Within RPBE//r²SCAN+rVV10, the reaction NH3(g) → N(surface) + 3/2 H2(g) on N/Cu(111) with 18.2 N atoms nm⁻² adsorbed on the originally clean surface (0.66 nm² cell) (remark: r2SCAN+rVV10 missed its lab check; a rebuilt layer, which a real surface needn't reach) is found to have an average ΔE of reaction over the coverage range from zero to the present coverage of 2.41 eV.

the gas-phase dissociative ionization e⁻ + CoHF → CoF⁺ + H + 2 e⁻ was studied in ωB97M-V//ωB97X-D3(BJ) (remark: not checked against measurements), where its Eth (thermochemical, 0 K) equals 11.59 eV.

A C atom (bonded to 3 H and C) of intact adsorbed EtCOOH on adsorbate-free Ru(0001) (coverage 0.99 per nm²) was studied in r²SCAN on r²SCAN+rVV10 geometries, where its ground-state QTAIM charge of C equals -0.01 e.

The reaction O-H* + Ru(EtCp)(dmpd) → O-Ru(EtCp)* + Hdmpd (Ru(EtCp)(dmpd) = (2,4-dimethylpentadienyl)(ethylcyclopentadienyl)ruthenium) at a full inhibitor layer of acetic acid (bound by AcOH + OH* → C2H3O2* + H2O; 3.4 per nm²), less one molecule per cell, on a-SiO2 with a surface OH coverage of 4.1 per nm² (1.45 nm² cell, gas at 10 Pa) was studied in transition-state theory on r²SCAN+rVV10 (remark: not checked against measurements; one patch of a glass that a learned potential made; the slab has a lower form; with estimated vibrations), where its Arrhenius activation energy of the reaction from the adsorbed state at 250 °C equals 1.35 eV, its log10 A (s⁻¹), reaction from the adsorbed state, 250 °C equals 13.6, its decadic logarithm of the rate coefficient in s⁻¹ for reaction out of the adsorbed state at 250 °C equals 0.6, its log10 kr (reverse reaction, kr in s⁻¹) at 250 °C equals 4.2, its Ea for desorption of the gaseous product (Arrhenius, 250 °C) equals 1.34 eV and its log10 of the pre-exponential factor for product desorption in s⁻¹ at 250 °C equals 19.6.

The reaction B2H6(g) → BH3* + BH3(g) (dissociative adsorption; one BH3 stays on the Ge atom) at the two atoms of one dimer (bare Ge and bare Si) on otherwise H-passivated Ge(001)-2×1 surface (2.56 nm² cell) was studied in RPBE//r²SCAN+rVV10 (remark: r2SCAN+rVV10 missed its lab check on barriers; the products lie above the transition state; the saddle covers only part of the step), where its Ea from the adsorbed state equals 0.31 eV, its TS energy vs. separated reactants equals 0.42 eV and its overall energy barrier including desorption (largest rise from any state to a later one) equals 0.63 eV.

A free-standing 0.4 nm thick (111) film of cobalt in #225 (2 atomic layers, 300 K, current along [1-21]) was studied in DFT-PBEsol (remark: not checked against measurements), where its ballistic conductance per unit width G/W equals 6.43 G₀/nm, its ballistic Landauer conductance per cross-sectional area G/A equals 1.25 ×10¹⁵ S/m², its per-area ballistic conductance ratio (G/A)/(G/A)_bulk equals 0.743, its conductivity normalised by its bulk value at the same constant τ equals 0.861 and its percentage of ballistic conductance carried by majority-spin electrons equals 43 %.

Within HSE06-D3(BJ)//r²SCAN+rVV10, the reaction O-H* + HfCp2Cl2 → O-Hf(C5H5)2Cl* + HCl (first ligand exchange) on hydroxylated monoclinic HfO2(-111) with 2.3 terminal and 2.3 bridging OH/nm² (1.31 nm² cell) (remark: not checked against measurements; the reference surface relaxed to a lower form; the surface rearranged as it relaxed) is found to have an energy of the separated products relative to the separated reactants of -0.86 eV and an overall reaction energy at the best site found, separated reactants to separated products of -1.01 eV.

heavily bromine-doped β-Ga2O3 (C2/m) with dopants occupying 5.56% of the oxygen sites (3.2×10²¹ atoms/cm³) (periodic array of neutral dopants, site beside 3 Ga (1 of them tetrahedral), at the undoped r2SCAN lattice, no spin-orbit coupling) was studied in HSE06 on r²SCAN geometries (remark: not checked against measurements; forms that distort the whole host were lower), where its electron Fermi energy (EF − Ec) with the donors replaced by host atoms and their electrons compensated by jellium equals 2.039 eV.

Within hybrid DFT (HSE06), O interstitial in an amorphous In-Zn mixed oxide (In:Zn = 2:1 by moles of metal) (at a site where it rests at charge 0 as a peroxide ion, with O bonded to In at 2.22 Å, In at 2.25 Å, and O bonded to In at 2.22 Å, In at 2.31 Å, Zn at 2.40 Å) (remark: a learned potential made the glass; not checked against measurements, and a related check on crystals missed; one site in one model) is found to have a (0/2-) defect level above the top of the valence band of 1.41 eV.

Within DFT (r2SCAN), an interstitial arsenic atom in α-beryllia (in the lowest form on its migration path) (remark: a rival form or path lies close; not checked against measurements) is found to have a lowest principal value of the force dipole tensor at defect charge q = -1, Fermi level at the top of the valence band (positive when it dilates the crystal) of 29.5 eV, a middle of the three eigenvalues of the elastic dipole P, charge state q = -1, Fermi level pinned at the VBM, P > 0 for expansion of 44.3 eV and a largest elastic dipole eigenvalue at charge -1, Fermi energy at the valence-band maximum (positive if the lattice expands) of 46.5 eV.

Gd-doped polar orthorhombic ZrO2 (Pca2₁) with Gd on 6.25% of cation sites and charge-compensating vacancies on 1.56% of O sites ((001) film at +3% biaxial strain, one quasi-random Zr30Gd2O63 cell) was studied in DFT-PBEsol (remark: not checked against measurements), where its direction-averaged clamped-strain static permittivity equals 31.5, its εzz^S (static, z along the film normal) equals 33.6, its one third of the trace of the optical dielectric tensor equals 5.41, its ε11^S (static, a = long axis) equals 24.2, its static dielectric constant along b at fixed strain equals 36.7 and its εc at fixed strain (static, polar axis) equals 33.6.

Within ωB97X-D3(BJ), gaseous VO(OH) (name: hydroxooxovanadium) is found to have a zero-point vibrational energy of 0.418 eV.

CrB-type HfAl in Cmcm ((110) top surface, current in that plane and perpendicular to [001], single crystal with fully diffuse surfaces) was studied in r²SCAN + a Boltzmann size-effect model (remark: not checked against measurements; its bulk resistivity comes from a calculation that missed its lab check), where its electrical resistivity at T = 295 K for a square cross-section interconnect line with 5 nm width equals 86.7 μΩ cm, its electrical resistivity at T = 295 K for a square cross-section interconnect line with 10 nm width equals 63.0 μΩ cm and its electrical resistivity at T = 295 K for a square cross-section interconnect line with 20 nm width equals 51.4 μΩ cm.

Within r²SCAN+rVV10, H/W(110) with 21.2 H atoms nm⁻² adsorbed on the originally clean surface (0.85 nm² cell) (remark: from a provisional projection) is found to have a ⟨ICOHP⟩ of H–W bonds, added H bound to 2 W of -2.12 eV and an ICOBI-derived mean bond order of H–W bonds formed by added H having 2 W in the first coordination shell of 0.32.

Substitutional tin on the sulfur site in wurtzite cadmium(II) sulfide was studied in r²SCAN+rVV10 with HSE06 band edges (remark: a charge may not be stable), where its (2+/+) defect level above the top of the valence band equals 1.20 eV, its (2+/+) defect level below the bottom of the conduction band equals 1.03 eV, its (+/0) defect level above the top of the valence band equals 1.33 eV and its donor ionization energy (+/0) equals 0.90 eV.

Within RPBE//r²SCAN+rVV10, the etch step (*Si)2SiBr2 + Br(g) → (*Si)SiBr3 + *Si• (Br• breaking the Si-Si back bond; once the site has reacted with 1 Br2) on Si(100) 2×1 with both atoms of every dimer bearing one Br (1.18 nm² cell) (remark: r2SCAN+rVV10 missed its lab check on barriers; a barrierless path may exist; a lower path may exist; includes the strain of a crowded layer; one ligand starts as a bridge to another atom; other bonds change too; semilocal DFT tends to lower or remove radicals' barriers; the saddle covers only part of the step; without the halogen atom's spin-orbit coupling) is found to have an ETS relative to the separated reactants of 0.77 eV.

dissociative electron attachment to gas-phase VO(NH2)2 forming NH2⁻ and VO(NH2) was studied in ωB97M-V//ωB97X-D3(BJ) (remark: not checked against measurements; unsure, as CCSD(T) disagrees), where its Eth (thermochemical, 0 K) equals 3.29 eV.

the dissociation of Ta(NH)I4* into TaNI4* and H* on N-terminated ε-TaN(10-11) was studied in optB88-vdW//rev-vdW-DF2 (remark: this method puts whole depositions too far uphill), where its reaction energy at infinite separation of the adsorbed species equals -0.92 eV.

Within ωB97X-D3(BJ), gaseous TiCl4(AsH3)⁺ (doublet, cation of: (arsine)tetrachlorotitanium) is found to have a Hirshfeld charge q(Ti) of 0.43 e, a least positive chlorine partial atomic charge (Hirshfeld) of -0.03 e, a maximum Hirshfeld partial charge among the Cl atoms of 0.00 e, a Hirshfeld charge on the arsine ligand of 0.67 e, an unpaired spin population on titanium from Hirshfeld analysis of 0.00 and a lowest Hirshfeld atomic spin density among the Cl atoms of 0.00.

Al-doped wurtzite Zn0.67Mg0.33O with Al on 12.5% of cation sites and charge-compensating vacancies on 6.25% of cation sites (stress-free, one quasi-random Zn23Mg16Al6O48 cell) was studied in DFT (LDA) (remark: the same calculation in r2SCAN+rVV10 missed its lab check), where its ε∞,⊥ equals 3.64 and its optical dielectric constant along the c-axis equals 3.73.

Substitutional lead on the zinc site in indium gallium zinc oxide in #160 was studied in DD-RSH-CAM (remark: a charge may not be stable), where its zero-phonon line for hole capture in charge state +1 equals 3.16 eV, its reorganization energy for hole capture by the q = +1 defect equals 1.12 eV, its average vibrational quantum for hole capture by a center of charge +1 equals 66 meV, its lower-bound Huang-Rhys factor for capture of a hole by the defect with charge +1 equals 17.0, its classical hole capture barrier (q = +1) equals 0.93 eV and its emission peak energy for radiative hole capture in charge state +1 equals 2.04 eV.

Within DFT (r2SCAN), an O atom (bonded to 2 In and 1 Zn; 3.21 Å from the defect) at an O vacancy holding one H (charge -1; as H on metal; the missing O was bonded to 1 In, 1 Ga and 2 Zn; nearest metals In at 1.7 Å, In at 2.1 Å, Zn at 2.2 Å, Ga at 2.7 Å and Zn at 3.2 Å) in amorphous multicomponent oxide with In, Ga and Zn cations in a mole ratio of 1:1:2 (remark: such values missed their lab check; a learned potential made the glass; metals trap two of the electrons, and in HSE06 such forms are almost never as stable as charge +1; includes a lasting rearrangement of the glass; the sign means little, as η is near 1) is found to have a C_Q(¹⁷O) of 2.12 MHz and a quadrupolar asymmetry of 0.94.

Within DFT-PBEsol, layered hexagonal GaN doped with 16.7 cat% B, held flat (clamped to the wurtzite phase's (0001) plane at 0% biaxial strain, one quasi-random Ga40B8N48 cell) (remark: not checked against measurements) is found to have an a of 3.074 angstrom and a c of 5.366 angstrom.

Within r²SCAN+rVV10, HfO2:(Ga,Ta) in the polar Pca2₁ phase, on 12.5% and 12.5% of cation sites respectively (stress-free, one quasi-random Hf24Ga4Ta4O64 cell) is found to have a density of 10.039 g/cm^3 and an effective phonon frequency of the polar modes of 292 cm⁻¹.

Within PBEsol on r²SCAN geometries, substitutional chromium on the aluminum site in scandium trialuminide in #221 (rich limits set by the pure elements or spontaneous vacancies, ignoring other compounds) (remark: not checked against measurements) is found to have a Cr impurity formation energy in the Al-rich limit, referenced to bulk Cr of 1.25 eV and a Cr impurity formation energy in the Sc-rich limit, referenced to bulk Cr of 0.62 eV.

the reaction Al(EtCp)Cl* → Al(EtCp)* + Cl* on Al/Ni-terminated NiAl(110) was studied in r²SCAN+rVV10//rev-vdW-DF2 (remark: this method puts whole depositions too far uphill), where its reaction energy at infinite separation of the adsorbed species equals -0.13 eV.

An O atom (neighbours Zn at 1.91 Å (which has 4 O), In at 2.15 Å (5 O), In at 2.19 Å (6 O), In at 2.20 Å (6 O)) in amorphous In-Zn oxide (In:Zn = 1:1) (defect-free, quenched sample 3) was studied in HSE06 ΔSCF on r²SCAN geometries (remark: not checked against measurements; a learned potential made the glass), where its ΔBE(O 1s) relative to the O mean in the defect-free film equals 0.25 eV.

Within ωB97M-V without VV10//ωB97X-D3(BJ), gaseous ReOBr (name: bromooxorhenium) is found to have a dipole moment of 1.52 D.

Within r²SCAN-D4//PBE0-D3(BJ), the gas-phase reaction RuH2(PF3)4 → RuH(PF3)4 + H (remark: not checked against measurements) is found to have a reaction enthalpy at 298 K of 307.7 kJ/mol.

NbCl2⁻ formation by electron attachment to gas-phase NbFCl2 with loss of a neutral fluorine atom was studied in r²SCAN-D4//ωB97X-D3(BJ) (remark: not checked against measurements; a ground state's spin is unsure), where its Eth (thermochemical, 0 K) equals 4.95 eV.

Randomly placed Al vacancies in Al3Li in Pm-3m (5.8 per 100 lattice sites, or 8% of the Al sites, atoms at rest, averaged over directions) was studied in LDA + Kubo-Greenwood on PBEsol geometries (remark: not checked against measurements), where its residual electrical resistivity equals 26.6 μΩ cm and its ratio of residual resistivity ρ0 to defect content equals 4.6 μΩ cm per % of sites.

Within ωB97X-D3(BJ), gaseous TaF (name: tantalum monofluoride) is found to have a Hirshfeld charge q(Ta) of 0.19 e, a Hirshfeld charge q(F) of -0.19 e, an unpaired spin population on tantalum from Hirshfeld analysis of 2.00 and an unpaired spin population on fluorine from Hirshfeld analysis of 0.00.